Simulation summary

| Crystal | Space group | Case | Functional | Remark | Result |
|---|---|---|---|---|---|
| gaseous Hf(SH)4 | - | name: tetrakis(sulfanyl)hafnium | G0W0@ωB97X-D3(BJ)//ωB97X-D3(BJ) | not checked against measurements | negative of the energy of occupied level 1 relative to vacuum, counted from the highest, degenerate levels grouped 10.1 eV; negative of the energy of occupied level 2 relative to vacuum, counted from the highest, degenerate levels grouped 10.4 eV; negative of the energy of occupied level 3 relative to vacuum, counted from the highest, degenerate levels grouped 10.8 eV; negative of the energy of occupied level 4 relative to vacuum, counted from the highest, degenerate levels grouped 11.1 eV; negative of the energy of occupied level 5 relative to vacuum, counted from the highest, degenerate levels grouped 12.1 eV; negative of the energy of occupied level 6 relative to vacuum, counted from the highest, degenerate levels grouped 14.3 eV |
| clean m-HfO2(-111) | - | N atom (in C8H24N4Ta; bonded to 2 C and Ta; N-C 1.45 to 1.46 Å, N-Ta 2.02 Å) of the adsorbed product of the step Ta(NMe2)5 → Ta(NMe2)4* + NMe2*, coverage 0.76 per nm² | PBEsol ΔSCF on r²SCAN+rVV10 geometries | not checked against measurements; the product may have lower forms | N 1s core-level shift referenced to N with 2 C neighbours and one Ta neighbour in Ta(NMe2)5 vapour, averaged over 5 such atoms 0.40 eV |
| one Pb atom on free-standing monolayer 1T-PtS2 with one S vacancy in the upper face | - | - | r²SCAN+rVV10 | this method missed its lab check | depth of the deepest binding site below the free-atom energy (positive if bound) 3.71 eV; energy at the most stable site relative to bulk Pb -0.61 eV; ΔE at the most stable site, relative to an adatom on the defect-free sheet -2.09 eV |
| Ni2Si | Pnma | Os on Si's site | DFT (r2SCAN) | not checked against measurements | solution energy of Os relative to bulk Os and bulk Si 3.56 eV |
| protolytic elimination of HF from WClF5 + HCl to form WCl2F4 in the gas phase | - | - | transition-state theory with Eckart tunneling on CCSD(T)//ωB97X-D3(BJ) | the same calculation in ωB97M-V missed its lab check on rates; its basis overbinds saddles with such heavy atoms, so the barrier is probably too low | log10 k at 100 °C (high-pressure limit, k in cm³ molecule⁻¹ s⁻¹) -28.4; log10 k at 200 °C (high-pressure limit, k in cm³ molecule⁻¹ s⁻¹) -25.2; log10 k at 300 °C (high-pressure limit, k in cm³ molecule⁻¹ s⁻¹) -23.0; log10 k at 400 °C (high-pressure limit, k in cm³ molecule⁻¹ s⁻¹) -21.5 |
| a shorted capacitor of wurtzite ZnO (0001) between W(110) electrodes | - | 8 cation planes thick, bcc W strained to fit the film, single domain | r²SCAN+rVV10 | the same calculation in HSE06 missed its lab check; an interface reacted; sensitive to the k-mesh; a band edge is near the Fermi level in r2SCAN+rVV10, so carriers may spill into the film | electron Schottky barrier height with polarization pointing away from the interface -0.82 eV; n-type SBH (polarization into the interface) -0.63 eV; p-type Schottky barrier with polarisation pointing away from the interface 2.00 eV; p-type SBH (polarization into the interface) 1.82 eV |
| hydrogen interstitial (H_i) in the vicinity of the Al2O3–4H-SiC(0001) interface | - | 0.2 Å into the amorphous Al2O3 from interface 2, the C face, (000-1), of 4H-SiC against Al2O3, bonded to 1 C at charge +1, bonded to 1 C at charge -1, Fermi level at the VBM of 4H-SiC, against H2 molecules | HISS | one site in one model; includes a wider rearrangement of the stack; not converged with the cell's size; not checked against measurements | E_form(q = +1) -2.14 eV; E_form(q = -1) -0.25 eV |
| polar orthorhombic (Pca21) HfO2 with Sc on 12.5% of the cation sites and compensating vacancies on 3.12% of the O sites | - | (001) film at 0% biaxial strain, one quasi-random Hf28Sc4O62 cell, uniform polarization reversal with the polar and spacer layers swapping roles | r²SCAN+rVV10 | - | volume per cation site at the transition state 33.24 Å^3; computed electronic band gap (at the transition state) 4.31 eV |
| CHC(CH)O* dissociation into CHCO* and CH* on the Al/Ru-terminated RuAl(110) surface | - | - | rev-vdW-DF2 | not checked against measurements | ΔrE for separately adsorbed species -0.67 eV |
| α-cristobalite SiO2(101) surface with 4.9 single silanol groups per nm² | - | band of the symmetric C-H stretch of CH3 bonded to O (one mode per cell) at the reacting site after the step O-H* + SiMe3(OMe) → O-SiMe2(OMe)* + CH4, 1.6 nm² cell | DFT-PBEsol | not checked against measurements; the product may have lower forms | per-cell infrared absorption intensity for light polarized normal to the surface 23 km/mol |
| orthorhombic Sb2Se3 | Pnma | Ti on Sb's site, on the 4c site with 5 Se neighbours at a mean 2.84 Å | r²SCAN+rVV10 with HSE06 band edges | a lower state may be missing; less sure for a partly filled d or f shell; this method missed its lab check | donor level (+/0) above Ev 1.16 eV; donor ionization energy (+/0) 0.25 eV |
| hexagonal Al3Ir | P63/mmc | Na3As-type structure, in shear on (0001) along [-12-10], other stresses relaxed | DFT (r2SCAN) | - | volumetric strain at a shear strain of 1.4% 0.0 %; volumetric strain at a shear strain of 3.5% 0.1 %; volumetric strain at a shear strain of 7% 0.2 %; volumetric strain at a shear strain of 10.5% 0.5 %; volumetric strain at a shear strain of 14% 0.8 %; volumetric strain at a shear strain of 17.5% 1.3 % |